{"formula": "Zr2N2O", "sg": "P2_1/m, No. 11", "case": "+3% biaxial strain in (001), no Poisson relaxation", "xc": "PBE", "mean nearest-neighbour (NN) spacing [Å]": 2.122, "minimum first-shell distance around Zr [Å]": 2.044, "first-shell Zr bond distance (max.) [Å]": 2.479}
{"formula": "CoNiSi4", "sg": "P4/nmm, No. 129", "case": "shear strain of +5.4% between the [001] and [100] directions", "xc": "PBEsol", "mean nearest-neighbour (NN) spacing [Å]": 2.276, "minimum first-shell distance around Ni [Å]": 2.281, "first-shell Ni bond distance (max.) [Å]": 2.388}
{"formula": "BaHI", "sg": "P4/nmm, No. 129", "case": "shear strain of +3.38% between the [100] and [001] directions", "xc": "LDA", "mean nearest-neighbour (NN) spacing [Å]": 2.878, "minimum first-shell distance around H [Å]": 2.630, "first-shell H bond distance (max.) [Å]": 2.660}
{"formula": "HfWO5", "sg": "Pmc21", "case": "on the lattice of TiWO5", "xc": "PBEsol", "mean nearest-neighbour (NN) spacing [Å]": 1.841, "mean distance d_avg of the 4 nearest atoms from the Hf site [Å]": 1.949}
{"formula": "InScO3", "sg": "P6_3/mmc, No. 194", "case": "cell parameters taken from InGaO3", "xc": "PBE", "mean nearest-neighbour (NN) spacing [Å]": 2.038, "mean distance d_avg of the 5 nearest atoms from the Sc site [Å]": 1.990}
{"formula": "LiPtCd2", "sg": "Fm-3m, No. 225", "xc": "PBEsol", "mean nearest-neighbour (NN) spacing [Å]": 2.787, "cell parameter a [Å]": 6.436, "mean distance d_avg of the 8 nearest atoms from the Cd site [Å]": 2.787}
{"formula": "ordered Ta0.25Nb0.75S2", "sg": "P2/m, No. 10", "case": "+2% biaxial strain in (001), no Poisson relaxation", "xc": "PBE+D3(BJ)", "mean nearest-neighbour (NN) spacing [Å]": 2.476, "minimum first-shell distance around S [Å]": 2.470, "first-shell S bond distance (max.) [Å]": 2.486}
{"formula": "LiNbO3", "sg": "C2/m", "case": "+1.6% uniaxial strain along [100], other dimensions held", "xc": "PBEsol", "mean nearest-neighbour (NN) spacing [Å]": 1.971, "minimum first-shell distance around Li [Å]": 2.029, "first-shell Li bond distance (max.) [Å]": 2.105}
{"formula": "SiO2", "sg": "P6222", "case": "+1.5% biaxial strain in the (0001) plane, other dimensions held", "xc": "PBEsol", "mean nearest-neighbour (NN) spacing [Å]": 1.628, "minimum first-shell distance around Si [Å]": 1.628, "first-shell Si bond distance (max.) [Å]": 1.628}
{"formula": "LaBiFe2O6", "sg": "R3, No. 146", "case": "+1.6% biaxial strain in (0001), no Poisson relaxation", "xc": "r2SCAN", "mean nearest-neighbour (NN) spacing [Å]": 2.063, "minimum first-shell distance around Bi [Å]": 2.314, "first-shell Bi bond distance (max.) [Å]": 2.474}
{"formula": "WTeSe", "case": "sheet", "xc": "LDA", "mean nearest-neighbour (NN) spacing [Å]": 2.572, "thickness between the outermost atoms [Å]": 3.466, "cell parameter a [Å]": 3.351, "mean distance d_avg of the 6 nearest atoms from the W site [Å]": 2.599}
{"formula": "BiInO3", "sg": "Pnma, No. 62", "case": "+3% biaxial strain in (001), no Poisson relaxation", "xc": "PBE", "mean nearest-neighbour (NN) spacing [Å]": 2.242, "minimum first-shell distance around Bi [Å]": 2.221, "first-shell Bi bond distance (max.) [Å]": 2.290}
{"formula": "ordered Si0.5Ge0.5", "sg": "P-3m1, No. 164", "case": "+2.4% biaxial strain in (11-20), no Poisson relaxation", "xc": "PBE", "mean nearest-neighbour (NN) spacing [Å]": 2.455, "minimum first-shell distance around Si [Å]": 2.430, "first-shell Si bond distance (max.) [Å]": 2.494}
{"formula": "Li2Pd2PtSN8", "sg": "C2/m, No. 12", "case": "shear strain of +2.25% between the [010] and [001] directions", "xc": "PBE", "mean nearest-neighbour (NN) spacing [Å]": 1.898, "minimum first-shell distance around Pd [Å]": 2.046, "first-shell Pd bond distance (max.) [Å]": 2.093}
{"formula": "MnCoPdNi", "sg": "Pmm2", "case": "+4.5% biaxial strain in the (001) plane, other dimensions held", "xc": "PBEsol", "mean nearest-neighbour (NN) spacing [Å]": 2.485, "minimum first-shell distance around Mn [Å]": 2.443, "first-shell Mn bond distance (max.) [Å]": 2.758}
{"formula": "chalcopyrite CuGaSe2", "sg": "I-42d", "case": "+1.6% biaxial strain in the (001) plane, other dimensions held", "xc": "PBEsol", "mean nearest-neighbour (NN) spacing [Å]": 2.429, "minimum first-shell distance around Se [Å]": 2.416, "first-shell Se bond distance (max.) [Å]": 2.468}
{"formula": "β-Ag2HgI4", "case": "+2.4% biaxial strain in (001), no Poisson relaxation", "xc": "PBEsol", "mean nearest-neighbour (NN) spacing [Å]": 2.808, "minimum first-shell distance around Ag [Å]": 2.803, "first-shell Ag bond distance (max.) [Å]": 2.809}
{"formula": "Bi2InSbTe6", "case": "sheet, +1.5% biaxial strain in its plane", "xc": "PBE", "mean nearest-neighbour (NN) spacing [Å]": 3.051, "thickness between the outermost atoms [Å]": 7.333, "minimum first-shell distance around Sb [Å]": 2.973, "first-shell Sb bond distance (max.) [Å]": 3.263}
{"formula": "InAlO3", "sg": "R-3c, No. 167", "case": "cell parameters taken from YAlO3", "xc": "PBEsol", "mean nearest-neighbour (NN) spacing [Å]": 1.956, "mean distance d_avg of the 3 nearest atoms from the In site [Å]": 2.088}
{"formula": "ordered Si2.5Ge0.5N4", "sg": "Pm, No. 6", "case": "-2.4% biaxial strain in (100), no Poisson relaxation", "xc": "PBEsol", "mean nearest-neighbour (NN) spacing [Å]": 1.716, "minimum first-shell distance around Ge [Å]": 1.768, "first-shell Ge bond distance (max.) [Å]": 1.812}
{"formula": "NiTi2", "sg": "Fm-3m, No. 225", "case": "cell parameters taken from NiCu2", "xc": "PBEsol", "mean nearest-neighbour (NN) spacing [Å]": 2.329, "mean distance d_avg of the 4 nearest atoms from the Ti site [Å]": 2.329}
{"formula": "Zr4GeSi7", "sg": "C2", "case": "on the lattice of Ti4GeSi7", "xc": "PBEsol", "mean nearest-neighbour (NN) spacing [Å]": 2.516, "mean distance d_avg of the 10 nearest atoms from the Zr site [Å]": 2.677}
{"formula": "BaSrZr2O6", "sg": "Amm2, No. 38", "case": "[001] axis strained by +1%, remaining dimensions unchanged", "xc": "PBEsol", "mean nearest-neighbour (NN) spacing [Å]": 2.206, "minimum first-shell distance around Sr [Å]": 2.653, "first-shell Sr bond distance (max.) [Å]": 3.300}
{"formula": "Ga3AlN3P", "sg": "P3m1, No. 156", "case": "shear strain of +4.5% between the [0001] and [1-100] directions", "xc": "PBEsol", "mean nearest-neighbour (NN) spacing [Å]": 1.977, "minimum first-shell distance around N [Å]": 1.887, "first-shell N bond distance (max.) [Å]": 2.018}